Simulation summary

crystal; space group; case; method; remark; result
wurtzite Al₀.₆₇Sc₀.₃₃N(0001) film sandwiched between two Pt(111) electrodes under short-circuit boundary conditions; -; 8 cation planes thick, ordered alloy with zigzag chains of the rarer cation, fcc Pt strained to fit the film, abrupt single-domain model, with Ga in place of all the outermost cations at its top interface, at the bottom electrode; r²SCAN+rVV10; "this method missed its lab check; includes any change in the interface's bonding"; "change in the electron barrier on polarization switching (pointing away from the electrode minus toward it) -0.43 eV; effective screening length -0.017 Å"
zirconium orthosilicate; I4₁/amd, #141; Inᵢ diffusion, path: the lowest for long-range travel along one line, charge +3; r²SCAN; "a rival form or path lies close; not checked against measurements"; "migration volume (positive if pressure raises the barrier) 0.0 Å³; slope of the migration barrier with tensile biaxial strain in the (001) plane -238 meV/%; slope of the migration barrier with tensile strain under uniaxial stress along [100] -114 meV/%"
bare (0001)-oriented Ru; -; gain peak (mostly the umbrella of CH3 bonded to three Ru) in the infrared difference spectrum (after less before, reacting groups only, field normal to the surface, 20 cm-1 line width) of the step GaMe3 → GaMe2* + Me*, 1.0 nm² cell; r²SCAN+rVV10; "such values missed their lab check in r2SCAN+rVV10; the product may have lower forms"; harmonic wavenumber 1183 cm-1
a-InGaZnO (In:Ga:Zn = 1:3:2); -; "Zn atom (with a share of the trapped electrons; neighbours O at 1.98, 2.02 and 2.10 Å; nearest metal Ga at 2.47 Å; 1.61 Å from the defect) at an O vacancy with one H 3.9 Å away (charge -1; as H on metal; the missing O was bonded to 1 Ga and 3 Zn; the metals nearest to the vacant site are Ga at 1.6 Å, Zn at 1.6 Å, Ga at 2.0 Å, Ga at 3.2 Å and Ga at 3.3 Å)"; r²SCAN; "a learned potential made the glass; it may ionize in a larger cell; metals trap two of the electrons, and in HSE06 such forms are almost never as stable as charge +1"; gain of s electrons in the atom's sphere (relative to the same atom without the defect) 0.08
[Cr(H₃SiO₄)₂(H₂O)₄]⁺ dissolved in water; -; "octahedral, quartet, ligand bound by 2 O, protonated at O ×6; ligand, in any protonation state: silicate"; ωB97M-V/SMD//B3LYP-D4 with 12 explicit outer waters; -; total intrinsic atomic orbital charge on the outer waters 0.49 e
H interstitial near the interface of SiO₂ on both c-plane faces of 4H-SiC (model no. 3); -; 3.1 Å into the amorphous SiO2 from interface 1, the Si face, (0001), of 4H-SiC against SiO2, bonded to 1 O at charge +1, bonded to 1 Si at charge -1; HISS; "one site in one model; its depth differs with its charge; the same calculation in HSE06 missed its lab check"; transition level above valence band of 4H-SiC (+1/-1) 2.37 eV
gas-phase oxidative addition Rh(MeCp) + CH3OH → RhH(CH3O)(MeCp); -; -; ωB97M-V//ωB97X-D3(BJ); this method missed its lab check on activation energies; activation enthalpy at 298 K (from separated reactants, singlet path) 10.9 kJ/mol
amorphous InGaO_x (In/Ga = 1/5); -; "O atom (bonded to 3 Ga; 2.59 Å from the defect) at an O vacancy with one H 2.2 Å away (charge -1; as H on metal; the missing O was bonded to 3 Ga; the metals nearest to the vacant site are Ga at 1.5 Å, Ga at 1.6 Å, Ga at 2.2 Å, In at 3.2 Å and Ga at 3.4 Å)"; r²SCAN; "not checked against measurements; a learned potential made the glass; metals trap two of the electrons, and in HSE06 such forms are almost never as stable as charge +1; without the cell's charged background, about 0.2 eV higher per unit of positive charge; with the core hole its sign may differ"; "initial-state O 1s binding-energy shift (relative to its element's mean in the defect-free film) -0.19 eV; initial-state O 1s binding-energy shift (relative to the same atom without the defect) -0.03 eV"